Calculated properties

PBEsol on HSE06 geometries gives an O vacancy with added H and F (charge +2; 0.1 Å into the amorphous Al2O3 from the interface; nearest its centre are F at 0.6 Å, H at 1.4 Å and Al at 2.0 Å) in a stack of a-Al2O3/a-InGaZnO4 stack (remark: atoms' shifts narrowly missed their lab check; one small model of the interface; includes a wider rearrangement of the stack) an initial-state Al 2p binding-energy shift caused by the defect (one atom 3.2 Å from the defect's centre) of 0.52 eV, an initial-state O 1s binding-energy shift caused by the defect (one atom 3.3 Å from the defect's centre) of 0.53 eV, an initial-state O 1s binding-energy shift caused by the defect (one atom 3.4 Å from the defect's centre) of 0.73 eV, an initial-state Zn 2p binding-energy shift caused by the defect (one atom 3.6 Å from the defect's centre) of 0.49 eV, an initial-state Ga 2p binding-energy shift caused by the defect (one atom 3.7 Å from the defect's centre) of 0.05 eV and an initial-state O 1s binding-energy shift caused by the defect (one atom 3.8 Å from the defect's centre) of 0.17 eV.
PBEsol on HSE06 geometries gives an O vacancy (charge +2; 1.1 Å into the amorphous Al2O3 from the interface at the Ga face (0001) of GaN; nearest its centre are Al at 2.3 Å, Ga at 2.4 Å and O at 2.6 Å) in a stack of GaN(0001)–Al2O3 interface structure (remark: atoms' shifts narrowly missed their lab check; one small model of the interface; the glass has partly ordered; includes a wider rearrangement of the stack) an initial-state Al 2p binding-energy shift caused by the defect (one atom 2.3 Å from the defect's centre) of 0.51 eV, an initial-state Ga 2p binding-energy shift caused by the defect (one atom 2.4 Å from the defect's centre) of 1.24 eV, an initial-state O 1s binding-energy shift caused by the defect (one atom 2.6 Å from the defect's centre) of 0.70 eV, an initial-state O 1s binding-energy shift caused by the defect (one atom 2.7 Å from the defect's centre) of 0.71 eV, an initial-state O 1s binding-energy shift caused by the defect (one atom 2.8 Å from the defect's centre) of 0.61 eV and an initial-state O 1s binding-energy shift caused by the defect (one atom 2.9 Å from the defect's centre) of 0.60 eV.
PBEsol on HSE06 geometries gives an As dangling bond (backed by one Al, one Ga and one In) with O in place of the As (charge 0; 0.7 Å into the In0.5Ga0.5As from the interface; nearest its centre are O at 0.0 Å, Al at 1.7 Å and Ga at 1.8 Å) in a stack of Al2O3 on the As-terminated In0.5Ga0.5As(001) surface (remark: atoms' shifts narrowly missed their lab check; one small model of the interface; the alloy is an ordered stand-in) an initial-state Al 2p binding-energy shift caused by the defect (one atom 4.0 Å from the defect's centre) of -0.11 eV, an initial-state O 1s binding-energy shift caused by the defect (one atom 4.1 Å from the defect's centre) of -0.13 eV and an initial-state Al 2p binding-energy shift caused by the defect (one atom 4.2 Å from the defect's centre) of -0.03 eV.
PBEsol on HSE06 geometries predicts that an O vacancy (charge +2; 3.3 Å into the amorphous Al2O3 from the interface; nearest its centre are Al at 2.1 Å, Al at 2.2 Å and O at 2.4 Å) in a stack of a-Al2O3/a-In3GaZn2O8 stack (remark: atoms' shifts narrowly missed their lab check; one small model of the interface; includes a wider rearrangement of the stack) has an initial-state Al 2p binding-energy shift caused by the defect (one atom 2.6 Å from the defect's centre) of 0.56 eV, an initial-state Al 2p binding-energy shift caused by the defect (one atom 2.7 Å from the defect's centre) of 0.70 eV, an initial-state O 1s binding-energy shift caused by the defect (one atom 2.8 Å from the defect's centre, the lower in value of 2 sorts there) of 0.07 eV, an initial-state O 1s binding-energy shift caused by the defect (one atom 2.8 Å from the defect's centre, the higher in value of 2 sorts there) of 0.81 eV, an initial-state O 1s binding-energy shift caused by the defect (mean over 2 atoms 2.9 Å from the defect's centre) of 0.50 eV and an initial-state O 1s binding-energy shift caused by the defect (one atom 3.0 Å from the defect's centre) of 0.30 eV.